Simulation summary

tetragonal La2Na2O10Si3 (#139), -2.4% isotropic strain within the (001) plane by GGA-PBE → effective mass of electrons 1.20 m_0